First-principles data

RPBE//r²SCAN+rVV10 run on W(110) with 0.9 Cl per nm² on its terrace, etch step *WCl4 + *Cl → WCl5(g) (the W is an adatom, and takes Cl from the terrace), 1.13 nm² cell (remark: not checked against measurements; the open-shell product is less sure) finished: reaction energy (to the separated products) = 4.18 eV
r²SCAN+rVV10//rev-vdW-DF2 run on decomposition of surface-bound MoO(C₂H₅)Cl₂ to surface-bound MoO(C₂H₄)Cl₂ and hydrogen adatom on Mo(110) (remark: this method puts whole depositions too far uphill) finished: reaction energy (each species adsorbed separately) = -0.79 eV
rev-vdW-DF2 run on decomposition of surface-bound CH₂OH to surface-bound HCHO and hydrogen adatom on Rh(111) (remark: not checked against measurements) finished: reaction energy (each species adsorbed separately) = -0.22 eV
RPBE//rev-vdW-DF2 run on the reaction CH3* → CH2* + H* on Al-terminated Al3Ti(110) (remark: not checked against measurements) finished: reaction energy (each species adsorbed separately) = 0.50 eV
optB88-vdW//rev-vdW-DF2 run on AlH(CH₃)₂F* → AlH(CH₃)F* + CH₃* on Al-terminated Al₃Ta(110) (remark: this method puts whole depositions too far uphill) finished: reaction energy (each species adsorbed separately) = -0.05 eV
rev-vdW-DF2 run on the reaction SiHCl3* → SiCl3* + H* on Si-terminated tetragonal WSi2(112) (remark: not checked against measurements) finished: reaction energy (each species adsorbed separately) = -1.30 eV
r²SCAN+rVV10//rev-vdW-DF2 run on reaction Ru(CH₂CHCHCH₂)* + O* → Ru(CH₂CHCHCH)* + OH* on the Ru(101̄5) surface (remark: this method puts whole depositions too far uphill) finished: reaction energy (each species adsorbed separately) = 0.08 eV
RPBE//r²SCAN+rVV10 run on otherwise clean Si(001)-2×1 with one P atom substituted at the nearest equivalent top-layer site that is not bonded to the site, reaction BH2* → BH* + H* (decomposition of an adsorbed fragment; the group's H moves to a surface Si atom that is three or more bonds from its site, and its B atom bonds to a surface Si atom that is two bonds from its site) at the two atoms of one dimer (Si-BH2 and Si-H), 2.36 nm² surface cell (remark: not checked against measurements; a bare dimer is flat rather than buckled in some state; the surface rearranged as it relaxed) finished: reaction energy = -0.23 eV, reaction energy (to the product, at the best site found) = -0.61 eV
r²SCAN+rVV10//rev-vdW-DF2 run on splitting of Si(CH₃)(CHCH₂)* into co-products SiCHCH₂* and CH₃* on the (111) face of copper (remark: not checked against measurements) finished: reaction energy (each species adsorbed separately) = 0.83 eV
r²SCAN+rVV10//rev-vdW-DF2 run on scission of Rh(CH₂CHCH₂)(CO)₂* into Rh(CH₂CCH₂)(CO)₂* and H* on Si-terminated MnP-type RhSi(011) (cell axes ordered b < a < c) (remark: this method puts whole depositions too far uphill) finished: reaction energy (each species adsorbed separately) = -0.19 eV
optB88-vdW//rev-vdW-DF2 run on CH₂C(CH₂)N* → CH₂CN* + CH₂* on Si-terminated CoSi₂(111) (remark: not checked against measurements) finished: reaction energy (each species adsorbed separately) = 0.93 eV
rev-vdW-DF2//r²SCAN+rVV10 run on amorphous Si3N4 with 4.3 NH2 and 4.3 NH per nm², reaction [C2H3O2]* + Hf(MeCp)2Me(OMe) → Me* + [C2H3O2]Hf(MeCp)2(OMe) (Hf(MeCp)2Me(OMe) = methoxo(methyl)bis(methylcyclopentadienyl)hafnium) at a full inhibitor layer of acetic acid (bound by AcOH + NH2* → C2H3O2* + NH3; 4.3 per nm²), 1.16 nm² cell (remark: not checked against measurements; its edge-sharing tetrahedra may be unusually reactive; one patch of a glass that a learned potential made; the slab has a lower form) finished: reaction energy (from the separated reactants to the adsorbed products) = -0.31 eV
optB88-vdW//rev-vdW-DF2 run on SiH₃Cl* ⟶ SiH₃* + Cl* at the Ni-terminated (100) facet of δ-phase Ni₂Si (lattice constants b < a < c) (remark: not checked against measurements) finished: reaction energy (each species adsorbed separately) = -0.46 eV
r²SCAN+rVV10//rev-vdW-DF2 run on CH₃OH* dissociation into CH₂OH* and H* on the Si-terminated C49-TiSi₂(021) surface (a < c < b) (remark: not checked against measurements) finished: reaction energy (each species adsorbed separately) = -0.76 eV
r²SCAN+rVV10 run on amorphous HfO2 with 6.7 F per nm², ligand transfer F* + Si(CH3)3(NMe2) → NMe2* + SiF(CH3)3, which hands NMe2 to a top Hf atom (originally bonded to 5 F and 1 O), 1.19 nm² cell (remark: not checked against measurements; one patch of a glass that a learned potential made; the product has a lower form; the surface is metastable, as it has a lower form) finished: reaction energy (from the separated reactants to the separated products) = -0.03 eV, desorption energy of the gaseous product = 0.46 eV
optB88-vdW//rev-vdW-DF2 run on reaction CH* → C* + H* on Ni/Si-terminated NiSi(111) precovered with 7.8 Si per nm², surface cell area 1.16 nm² (remark: not checked against measurements; the surface itself rearranges) finished: reaction energy (each species adsorbed separately) = 0.47 eV